First-principles data

compound & symmetry & functional & result \\
\hline
Y2Cu3Si & Pmm2 & r2SCAN & plasma frequency 4.77 eV; rms Fermi velocity 5.26 ×10⁵ m/s; resistivity times mean free path 12.0 ×10⁻¹⁶ Ω m²; lowest plasma frequency 4.03 eV; highest plasma frequency 5.67 eV; resistivity times mean free path along best axis 8.59 ×10⁻¹⁶ Ω m² \\
CuAl2S4 & I-42m & r2SCAN & plasma frequency 1.70 eV; rms Fermi velocity 2.30 ×10⁵ m/s; resistivity times mean free path 42.2 ×10⁻¹⁶ Ω m²; lowest plasma frequency 1.03 eV; highest plasma frequency 1.95 eV; resistivity times mean free path along best axis 33.6 ×10⁻¹⁶ Ω m² \\
Sc4RhPd2 & R-3m & r2SCAN & plasma frequency 3.54 eV; rms Fermi velocity 4.70 ×10⁵ m/s; resistivity times mean free path 19.1 ×10⁻¹⁶ Ω m²; lowest plasma frequency 3.31 eV; highest plasma frequency 3.65 eV; resistivity times mean free path along best axis 18.0 ×10⁻¹⁶ Ω m² \\
EuAuAl6 & P4/mmm & r2SCAN & plasma frequency 3.82 eV; rms Fermi velocity 6.80 ×10⁵ m/s; resistivity times mean free path 24.3 ×10⁻¹⁶ Ω m²; lowest plasma frequency 3.66 eV; highest plasma frequency 3.90 eV; resistivity times mean free path along best axis 23.9 ×10⁻¹⁶ Ω m² \\
PdCuAl2 & Fm-3m & r2SCAN & plasma frequency 7.64 eV; rms Fermi velocity 12.3 ×10⁵ m/s; resistivity times mean free path 10.4 ×10⁻¹⁶ Ω m² \\
ZnGa4 & P4/mmm & r2SCAN & plasma frequency 8.28 eV; rms Fermi velocity 11.5 ×10⁵ m/s; resistivity times mean free path 8.73 ×10⁻¹⁶ Ω m²; lowest plasma frequency 7.69 eV; highest plasma frequency 9.35 eV; resistivity times mean free path along best axis 6.93 ×10⁻¹⁶ Ω m² \\
Nb2Pd9Te & P4/mmm & r2SCAN & plasma frequency 2.71 eV; rms Fermi velocity 3.80 ×10⁵ m/s; resistivity times mean free path 28.7 ×10⁻¹⁶ Ω m²; lowest plasma frequency 2.10 eV; highest plasma frequency 2.97 eV; resistivity times mean free path along best axis 22.9 ×10⁻¹⁶ Ω m² \\
Y2Pt4Ga3Sn & P-4m2 & r2SCAN & plasma frequency 4.31 eV; rms Fermi velocity 6.36 ×10⁵ m/s; resistivity times mean free path 17.2 ×10⁻¹⁶ Ω m²; lowest plasma frequency 3.52 eV; highest plasma frequency 4.65 eV; resistivity times mean free path along best axis 14.3 ×10⁻¹⁶ Ω m² \\
Ir5CuZn6 & Cmmm & r2SCAN & plasma frequency 5.07 eV; rms Fermi velocity 5.15 ×10⁵ m/s; resistivity times mean free path 11.5 ×10⁻¹⁶ Ω m²; lowest plasma frequency 4.22 eV; highest plasma frequency 5.95 eV; resistivity times mean free path along best axis 9.17 ×10⁻¹⁶ Ω m² \\
CsNiS & C2/m & r2SCAN+rVV10 & plasma frequency 2.43 eV; rms Fermi velocity 4.53 ×10⁵ m/s; resistivity times mean free path 37.9 ×10⁻¹⁶ Ω m²; lowest plasma frequency 0.17 eV; highest plasma frequency 4.15 eV; resistivity times mean free path along best axis 13.0 ×10⁻¹⁶ Ω m² \\
CoRuAs6 & C2/m & r2SCAN & plasma frequency 1.75 eV; rms Fermi velocity 2.20 ×10⁵ m/s; resistivity times mean free path 41.2 ×10⁻¹⁶ Ω m²; lowest plasma frequency 1.46 eV; highest plasma frequency 1.96 eV; resistivity times mean free path along best axis 35.7 ×10⁻¹⁶ Ω m² \\
BaAg2BiP & P4/nmm & r2SCAN+rVV10 & plasma frequency 4.54 eV; rms Fermi velocity 9.45 ×10⁵ m/s; resistivity times mean free path 25.0 ×10⁻¹⁶ Ω m²; lowest plasma frequency 1.10 eV; highest plasma frequency 5.50 eV; resistivity times mean free path along best axis 17.2 ×10⁻¹⁶ Ω m² \\
La2PdPtZn4 & Amm2 & r2SCAN & plasma frequency 3.89 eV; rms Fermi velocity 4.96 ×10⁵ m/s; resistivity times mean free path 17.0 ×10⁻¹⁶ Ω m²; lowest plasma frequency 3.01 eV; highest plasma frequency 4.62 eV; resistivity times mean free path along best axis 12.6 ×10⁻¹⁶ Ω m² \\
CoGe3 & Cmce & r2SCAN & plasma frequency 3.94 eV; rms Fermi velocity 4.81 ×10⁵ m/s; resistivity times mean free path 17.0 ×10⁻¹⁶ Ω m²; lowest plasma frequency 3.01 eV; highest plasma frequency 4.41 eV; resistivity times mean free path along best axis 14.5 ×10⁻¹⁶ Ω m² \\
TaMnRu2 & Fm-3m & r2SCAN & plasma frequency 3.89 eV; rms Fermi velocity 3.17 ×10⁵ m/s; resistivity times mean free path 11.9 ×10⁻¹⁶ Ω m² \\
YScAuIn & F-43m & r2SCAN & plasma frequency 3.99 eV; rms Fermi velocity 5.25 ×10⁵ m/s; resistivity times mean free path 17.0 ×10⁻¹⁶ Ω m² \\
Ca5Hg3 & I4/mcm & r2SCAN & plasma frequency 2.84 eV; rms Fermi velocity 3.50 ×10⁵ m/s; resistivity times mean free path 23.6 ×10⁻¹⁶ Ω m²; lowest plasma frequency 2.70 eV; highest plasma frequency 3.09 eV; resistivity times mean free path along best axis 20.6 ×10⁻¹⁶ Ω m² \\
Ti4Ta2In3N3 & C2/c & r2SCAN & plasma frequency 3.22 eV; rms Fermi velocity 3.52 ×10⁵ m/s; resistivity times mean free path 18.5 ×10⁻¹⁶ Ω m²; lowest plasma frequency 2.29 eV; highest plasma frequency 3.60 eV; resistivity times mean free path along best axis 15.2 ×10⁻¹⁶ Ω m² \\
MgZrSn & Pnma & r2SCAN & plasma frequency 2.29 eV; rms Fermi velocity 3.45 ×10⁵ m/s; resistivity times mean free path 35.5 ×10⁻¹⁶ Ω m²; lowest plasma frequency 1.94 eV; highest plasma frequency 2.50 eV; resistivity times mean free path along best axis 31.7 ×10⁻¹⁶ Ω m² \\
Mg5Pd6As & Cmmm & r2SCAN & plasma frequency 4.86 eV; rms Fermi velocity 6.19 ×10⁵ m/s; resistivity times mean free path 13.9 ×10⁻¹⁶ Ω m²; lowest plasma frequency 4.56 eV; highest plasma frequency 5.03 eV; resistivity times mean free path along best axis 13.1 ×10⁻¹⁶ Ω m² \\
ordered Y3GeTe0.5Se1.5 & C2/m & r2SCAN+rVV10 & plasma frequency 3.56 eV; rms Fermi velocity 6.67 ×10⁵ m/s; resistivity times mean free path 26.7 ×10⁻¹⁶ Ω m²; lowest plasma frequency 3.05 eV; highest plasma frequency 3.88 eV; resistivity times mean free path along best axis 22.2 ×10⁻¹⁶ Ω m² \\
ordered Zr0.5Ti0.5Se2 & P2/m & r2SCAN+rVV10 & plasma frequency 0.23 eV; rms Fermi velocity 1.98 ×10⁵ m/s; lowest plasma frequency 0.14 eV; highest plasma frequency 0.27 eV \\
VNi4Zn3 & P4/mmm & r2SCAN & plasma frequency 4.94 eV; rms Fermi velocity 4.60 ×10⁵ m/s; resistivity times mean free path 10.2 ×10⁻¹⁶ Ω m²; lowest plasma frequency 4.79 eV; highest plasma frequency 5.24 eV; resistivity times mean free path along best axis 10.1 ×10⁻¹⁶ Ω m² \\
Y2NiGe3 & Pmm2 & r2SCAN & plasma frequency 3.45 eV; rms Fermi velocity 4.66 ×10⁵ m/s; resistivity times mean free path 20.5 ×10⁻¹⁶ Ω m²; lowest plasma frequency 2.93 eV; highest plasma frequency 3.92 eV; resistivity times mean free path along best axis 17.2 ×10⁻¹⁶ Ω m² \\
BaPdSb & P6_3/mmc & r2SCAN+rVV10 & plasma frequency 4.14 eV; rms Fermi velocity 5.17 ×10⁵ m/s; resistivity times mean free path 19.1 ×10⁻¹⁶ Ω m²; lowest plasma frequency 1.03 eV; highest plasma frequency 5.02 eV; resistivity times mean free path along best axis 13.3 ×10⁻¹⁶ Ω m² \\
SrFeGa3 & Pm-3m & r2SCAN & plasma frequency 2.22 eV; rms Fermi velocity 3.01 ×10⁵ m/s; resistivity times mean free path 31.4 ×10⁻¹⁶ Ω m² \\
Fe3NiPd12 & P4/mmm & r2SCAN & plasma frequency 5.31 eV; rms Fermi velocity 4.86 ×10⁵ m/s; resistivity times mean free path 12.0 ×10⁻¹⁶ Ω m²; lowest plasma frequency 5.25 eV; highest plasma frequency 5.34 eV; resistivity times mean free path along best axis 11.1 ×10⁻¹⁶ Ω m² \\
Zr3Co2NiAl3 & P-62m & r2SCAN & plasma frequency 2.74 eV; rms Fermi velocity 3.01 ×10⁵ m/s; resistivity times mean free path 21.0 ×10⁻¹⁶ Ω m²; lowest plasma frequency 1.92 eV; highest plasma frequency 3.89 eV; resistivity times mean free path along best axis 11.2 ×10⁻¹⁶ Ω m² \\
Sc4CuAu3 & R-3m & r2SCAN & plasma frequency 4.66 eV; rms Fermi velocity 5.08 ×10⁵ m/s; resistivity times mean free path 11.9 ×10⁻¹⁶ Ω m²; lowest plasma frequency 4.46 eV; highest plasma frequency 4.76 eV; resistivity times mean free path along best axis 11.6 ×10⁻¹⁶ Ω m² \\
Rh5IrB4 & C2/m & r2SCAN & plasma frequency 4.89 eV; rms Fermi velocity 4.70 ×10⁵ m/s; resistivity times mean free path 10.2 ×10⁻¹⁶ Ω m²; lowest plasma frequency 4.21 eV; highest plasma frequency 5.77 eV; resistivity times mean free path along best axis 7.37 ×10⁻¹⁶ Ω m² \\
Cu8Al & I4/mmm & r2SCAN & plasma frequency 8.16 eV; rms Fermi velocity 10.1 ×10⁵ m/s; resistivity times mean free path 7.70 ×10⁻¹⁶ Ω m²; lowest plasma frequency 8.04 eV; highest plasma frequency 8.40 eV; resistivity times mean free path along best axis 7.29 ×10⁻¹⁶ Ω m² \\
SrCu4As3 & P4/mmm & r2SCAN & plasma frequency 3.86 eV; rms Fermi velocity 5.65 ×10⁵ m/s; resistivity times mean free path 19.6 ×10⁻¹⁶ Ω m²; lowest plasma frequency 3.85 eV; highest plasma frequency 3.88 eV; resistivity times mean free path along best axis 18.8 ×10⁻¹⁶ Ω m² \\